1. [Co(SO$_{4}$)(OH)(H$_{2}$O)$_{4}$](aq), octahedral, singlet, ligand bound by 1 sulfuryl O; ligand, in any protonation state: sulfate: ωB97M-V/SMD//B3LYP-D4 with no outer waters HOMO eigenvalue -10.261 eV, orbital energy of the possibly diffuse LUMO -0.347 eV, ΔE$_{solv}$ (continuum model) -232.1 kJ/mol, dipole magnitude 18.79 D
2. aqueous species Au(NO$_{3}$)(OH)⁻, linear, singlet, ligand bound by 1 O; ligand, in any protonation state: nitrate: ωB97M-V/SMD//B3LYP-D4 with no outer waters HOMO eigenvalue -9.346 eV, orbital energy of the possibly diffuse LUMO 0.783 eV, ΔE$_{solv}$ (continuum model) -215.7 kJ/mol, μ about the COM 4.68 D
3. [La(C$_{4}$H$_{3}$O$_{6}$)(H$_{2}$O)$_{6}$](aq), tricapped trigonal prismatic, singlet, ligand bound by 1 alcohol O, 1 alcohol OH and 1 carboxyl O, protonated at coordinated alcohol O; ligand, in any protonation state: L-tartrate: ωB97M-V/SMD//B3LYP-D4 with no outer waters HOMO eigenvalue -8.823 eV, orbital energy of the possibly diffuse LUMO 0.362 eV, ΔE$_{solv}$ (continuum model) -541.2 kJ/mol, dipole magnitude 41.77 D
4. Bi(C$_{4}$H$_{5}$O$_{6}$)(H$_{2}$O)$_{7}$²⁺ (aq), square antiprismatic, singlet, ligand bound by 1 carboxyl O, protonated at alcohol O ×2 and carboxyl O; ligand, in any protonation state: L-tartrate: ωB97M-V/SMD//B3LYP-D4 with no outer waters HOMO eigenvalue -10.506 eV, orbital energy of the possibly diffuse LUMO 0.441 eV, ΔE$_{solv}$ (continuum model) -945.4 kJ/mol, μ about the COM 18.42 D
5. [Pt(C$_{2}$H$_{6}$NO)(OH)$_{3}$(H$_{2}$O)](aq), octahedral, singlet, ligand bound by 1 alcohol O and 1 amine N; ligand, in any protonation state: ethanolamine: ωB97M-V/SMD//B3LYP-D4 with no outer waters HOMO eigenvalue -9.492 eV, orbital energy of the possibly diffuse LUMO 0.440 eV, ΔE$_{solv}$ (continuum model) -153.3 kJ/mol, dipole magnitude 9.04 D
6. [Pt(C$_{5}$H$_{7}$O$_{2}$)(OH)(H$_{2}$O)](aq), square planar, singlet, ligand bound by 2 carbonyl O; ligand, in any protonation state: acetylacetonate: ωB97M-V/SMD//B3LYP-D4 with no outer waters (remark: a structure keeps a stray imaginary mode) HOMO eigenvalue -8.511 eV, orbital energy of the possibly diffuse LUMO 0.561 eV, ΔE$_{solv}$ (continuum model) -87.0 kJ/mol, dipole magnitude 6.33 D
7. aqueous [In(C10H13N2O8)(H2O)], capped trigonal prismatic, singlet, ligand bound by 2 amine N and 4 carboxyl O, protonated at carboxyl O; ligand, in any protonation state: ethylenediaminetetraacetate: ωB97M-V/SMD//B3LYP-D4 with no outer waters HOMO eigenvalue -9.872 eV, orbital energy of the possibly diffuse LUMO 0.458 eV, ΔE$_{solv}$ (continuum model) -276.1 kJ/mol, dipole magnitude 17.84 D
8. aqueous species WF$_{4}$(OH)(H$_{2}$O)⁻, geometry: octahedral, multiplicity: 3: ωB97M-V/SMD//B3LYP-D4 with no outer waters HOMO eigenvalue -7.167 eV, orbital energy of the possibly diffuse LUMO 0.800 eV, ΔE$_{solv}$ (continuum model) -348.4 kJ/mol, μ about the COM 12.76 D
9. aqueous species TeO(H$_{3}$SiO$_{4}$)$_{2}$(OH)$_{3}$⁻, octahedral, singlet, ligand bound by 2 O, protonated at O ×6; ligand, in any protonation state: silicate: ωB97M-V/SMD//B3LYP-D4 with no outer waters HOMO eigenvalue -10.619 eV, orbital energy of the possibly diffuse LUMO -0.209 eV, ΔE$_{solv}$ (continuum model) -326.8 kJ/mol, μ about the COM 5.83 D
10. aqueous species Sc(C$_{6}$H$_{4}$O$_{2}$)(H$_{2}$O)$_{4}$⁺, octahedral, singlet, ligand bound by 2 phenolic O; ligand, in any protonation state: catecholate: ωB97M-V/SMD//B3LYP-D4 with no outer waters HOMO eigenvalue -7.642 eV, orbital energy of the possibly diffuse LUMO 0.441 eV, ΔE$_{solv}$ (continuum model) -408.2 kJ/mol, μ about the COM 21.64 D
11. aqueous species Zn(C$_{2}$H$_{3}$O$_{2}$)$_{3}$(H$_{2}$O)$_{3}$⁻, octahedral, singlet, ligand bound by 3 carboxyl O; ligand, in any protonation state: acetate: ωB97M-V/SMD//B3LYP-D4 with no outer waters HOMO eigenvalue -9.989 eV, orbital energy of the possibly diffuse LUMO 0.790 eV, ΔE$_{solv}$ (continuum model) -248.6 kJ/mol, μ about the COM 1.87 D
12. LaBr(H$_{2}$O)$_{7}$²⁺ (aq), square antiprism, S = 0: ωB97M-V/SMD//B3LYP-D4 with no outer waters HOMO eigenvalue -9.469 eV, orbital energy of the possibly diffuse LUMO 0.216 eV, ΔE$_{solv}$ (continuum model) -998.8 kJ/mol, μ about the COM 18.53 D